DFT results

DFT (r2SCAN) run on VFeSb (vanadium iron antimonide) [F-43m] finished: longitudinal speed of sound in a polycrystal = 5.779 km/s, transverse speed of sound in a polycrystal = 2.930 km/s, elastic Debye temperature = 389.2 K
DFT-PBEsol run on VNbO4 (vanadium niobium oxide) [I4_1md] finished: formation energy = -2.57 eV per atom
DFT-PBE run on Ga2O3 (gallium oxide) [P-1], neutral oxygen vacancy (V_{O}) (site 3 of 3), supercell of 30 atoms finished: mean outward shift of the defect site's first shell of neighbours = -0.079 Å, largest shift of a host atom = 0.386 Å
vdW-DF-cx run on zinc-blende GaN [F-43m], (110) facet, 8.0 Å thick finished: electron affinity = 4.47 eV; vs observed: GaN (P63mc): electron affinity 4.06 eV (approximate)
DFT-PBEsol run on intermetallic YSc [P-6m2], (11-20) facet, 13.8 Å thick finished: work function = 3.05 eV
optB88-vdW run on InO7Si2Y [C2] finished: formation energy = -2.90 eV per atom
PBE+D3(BJ) run on BrClIn2O2 [Pmm2], two-dimensional (2D) nanosheet, 2-layer-thick film (remark: doubtful) finished: electron affinity = 5.35 eV
GLLB-SC run on Si2C3 [I-4m2], neutral He interstitial, 50-atom cell finished: theoretical widest gap near the Fermi level = 2.581 eV, theoretical gap between filled and empty levels = 2.581 eV